At the r²SCAN molecular dynamics level, the recoil ejection of AlO from the surface of initially clean Al(110) with 4.4 O atoms added per nm² (whole AlO group kicked away from the surface along its normal, ligands shared with neighbours included, 1 Al-Al, 3 Al-O and 1 O-Al surface bonds, Al 0.94 Å below the topmost atom, 0.90 nm² slab cell at 0 K, single trajectory, 11.85 eV recoil, fragment = kicked atoms and clinging ligands, less whatever has broken away) shows a KE_⊥ of the departing fragment at 7.54 fs of 10.09 eV, a KE_⊥ of the departing fragment at 16.08 fs of 6.93 eV, a KE_⊥ of the departing fragment at 26.17 fs of 4.04 eV, a KE_⊥ of the departing fragment at 40.06 fs of 1.85 eV, a KE_⊥ of the departing fragment at 62.56 fs of 0.50 eV and a KE_⊥ of the departing fragment at 83.57 fs of 1.44 eV.
At the ωB97X-D3(BJ) level, the transition state of the gas-phase ligand exchange Sb(N(CH3)2)3 + SiH2Cl2 → Sb(N(CH3)2)2Cl + SiH2ClN(CH3)2 (singlet-state reaction) shows a r_Si–N (forming bond) of 1.92 Å and a Mayer bond order between the bond-forming Si and N atoms of 0.75.
At the r²SCAN with a full core hole level, an O atom (of a hydroxyl; neighbours Ga at 1.86 Å (which has 4 O), Zn at 1.97 Å (4 O); H at 0.986 Å; 0.99 Å from the defect) at interstitial H (charge +1; as a hydroxyl; nearest metals Ga at 2.4 Å, Zn at 2.4 Å, Ga at 2.7 Å, Ga at 2.7 Å and Zn at 2.9 Å) in a-Ga-Zn-O (cation ratio Ga:Zn = 1:1) (remark: such values missed their lab check; a learned potential made the glass; includes a lasting rearrangement of the glass) shows an E$_{onset}$(with defect) − E$_{onset}$(without defect) for the same atom's O K-edge absorption of 1.70 eV and an O K-edge absorption centroid shift relative to the same atom without the defect of 0.94 eV.
At the rev-vdW-DF2 level, the transfer of one hydrogen atom from Ni(CH$_2$CHCH$_2$)$_2$* to the surface, leaving Ni(CH$_2$CHCH$_2$)(CH$_2$CHCH)*, on NiSi(111) (Ni/Si-terminated, 2.6 preadsorbed N(CH$_3$)$_2$/nm²) (supercell area of 1.16 nm²) (remark: this method missed its lab check on clean surfaces' barriers; the layer rearranges into a higher form than its reference, and a lower one may exist; any barrier to entering the layer is left out) shows a transition-state energy relative to the gas-phase reactant of -0.83 eV.